Simulation summary

We ran r2SCAN meta-GGA on trigonal Ga2CeH2 (space group P-3m1) and found that its shear modulus G is 63 GPa and its tensile modulus is 147 GPa.